Compound  Space group  Case  Method  Remark  Result
bare tetragonal W2N(001), of the β-Mo2N type  -  etch step HF(g) → F (on 1 W) + H (on 1 N) (HF splitting its H-F bond, starting over W and N), 1.46 nm² cell  r2SCAN+rVV10  the surface is metastable, as it has a lower form  ΔZPE‡ (separated reactants → TS) -0.04 eV; zero-point correction to ΔEr, infinitely separated reactants to product 0.12 eV
titanium aluminum nitride TiAlN2  I41/amd  vacancy-assisted diffusion of substitutional Pd on N sites, an ordered alloy  r2SCAN  -  Bader charge on Pd at the saddle point -1.44 e; Pd magnetic moment at the saddle point 0 Bohr magnetons; saddle-point relaxation volume 19.2 Å³; minimum Pd-Al distance at the transition state 2.28 angstrom; minimum Pd-Ti distance at the transition state 2.30 angstrom; minimum Pd-N distance at the transition state 2.60 angstrom
YAG (yttrium aluminum garnet)  Ia-3d  Cl interstitial defect  r2SCAN with HSE06 band edges  a lower state may be missing; the host's gap may be too narrow; the carriers probably lie mostly on the host's atoms; the guest may have taken a host atom's site  donor level (0/+) above Ev 2.46 eV; donor level (0/+) below Ec 3.79 eV; acceptor level (-/0) above Ev 3.35 eV; acceptor level (-/0) below Ec 2.90 eV
zinc-blende GaP  F-43m  interstitial Mn  DD-RSH-CAM  a lower state may be missing; this method missed its lab check on levels  no-phonon line energy for hole trapping by the defect in charge state +1 1.77 eV; Franck–Condon shift for hole capture at charge +1 0.17 eV; average vibrational quantum for hole capture by a center of charge +1 34 meV; lower bound on the Huang–Rhys factor S for hole capture in charge state +1 5.1; classical hole capture barrier from the configuration coordinate diagram (initial charge +1) 3.75 eV; emission maximum assuming radiative hole capture by a center of charge +1 1.60 eV